cubic Zr$_{3}$Tl (Pm-3n), gold atom occupying a thallium lattice site, 1 of 8 replaced; PET-OMAD-S (machine-learned potential); substitution energy: -0.99 eV